Simulation summary

We ran PBEsol on BeB2C2 [Pnnm] and found that its bulk elastic modulus is 170 GPa.
We ran HSE06 on BeNaSb [P-6m2] and found that its lowest optical phonon frequency at Γ (imaginary shown as negative) is 100.4 cm^-1.
When InSr3O [Pm-3m] ((001) plane strained biaxially by -1%) is calculated with SevenNet-l3i5 (machine-learned potential) (remark: without LO-TO splitting), the highest-frequency Γ mode without LO–TO splitting is 242 cm^-1.
When MgHgSn2P4 [I-4] is calculated with r²SCAN, the conduction-band effective mass is 0.09 m₀.
When Sn2TiSe6 [C2/m] ((001) plane strained biaxially by -1%) is calculated with rVV10 (remark: without LO-TO splitting), the highest-frequency Γ mode without LO–TO splitting is 246 cm^-1.
When CuMgSi [P4/nmm] is calculated with OFR2, the mean density of states in a window of roughly ±0.2 eV centred on EF is 0.283 states/eV per atom.
We ran r²SCAN on Cu3IrTi4 [P4mm] and found that its formation energy from the elements is -0.29 eV per atom.
We ran AM05 on Ag2RhCoTe8 [C2/m] and found that its formation energy from the elements is -0.17 eV per atom.